Calculated properties

(11-20) Ta4GaGeC2 surface (P-6m2), 4.7 Å thin film by PBEsol → calculated band gap 0.00 eV
PdAuAl2 (Pmn21) by r2SCAN → volume 16.2 Å³/atom
CoRh2S4 (Fd-3m), As incorporated on the S sublattice, x_As = 12.5% by PBEsol+DMFT → max. long-lived d moment (PM state) 0.363 Bohr magnetons, max. instantaneous d moment 1.499 Bohr magnetons
(11-20) Nb2VWC3 surface (R3m), 6.1 Å thin film by PBEsol → density of states within about 0.2 eV of the Fermi energy 0.598 states/eV per atom
Ti3TaIn2C2 (P3m1) by r2SCAN → density of states within about 0.2 eV of the Fermi energy 0.363 states/eV per atom
ScZr5N6 (C2/m) by SevenNet-l3i5 (machine-learned potential) → bulk modulus B_0 236 GPa
(1 0 0) Rb2AgVSe4 surface (Fddd), 4.4 Å thin film by HSE06 → total magnetic moment per atom 0.25 Bohr magnetons per atom
ordered Si0.5Ge0.3Sn0.2 (Cm), neutral Si vacancy (site 1 of 5), 30-site supercell, all Δμ = 0 relative to the elemental phases by SCAN (remark: doubtful: it includes the strain energy of another functional's geometry) → defect formation enthalpy ΔH_f 2.56 eV